DFT results

When substitutional N neighboring O at an interstitial site in germanium (-1 charge state, lattice parameters fixed at experimental values) is calculated with r²SCAN (remark: such values missed their lab check; one k-point can split like atoms by about 0.3 eV), the initial-state Ge 2p BE shift vs. pristine bulk (one atom, 3.4 Å from defect center) is -0.02 eV, the initial-state Ge 2p BE shift vs. pristine bulk (one atom, 3.5 Å from defect center) is -0.07 eV, the initial-state Ge 2p BE shift vs. pristine bulk (one atom, 3.7 Å from defect center) is -0.27 eV, the initial-state Ge 2p BE shift vs. pristine bulk (one atom, 3.9 Å from defect center) is -0.36 eV, the initial-state Ge 2p BE shift vs. pristine bulk (one atom, 4.1 Å from defect center) is -0.46 eV and the initial-state Ge 2p BE shift vs. pristine bulk (one atom, 4.3 Å from defect center) is -0.36 eV.